DFT results

* KHf(CO3)(PO4) [P21]: r2SCAN d_NN(C–O) 1.23 Å, d_NN(P–O) 1.53 Å, d_NN(Hf–O) 2.02 Å, d_NN(K–O) 2.77 Å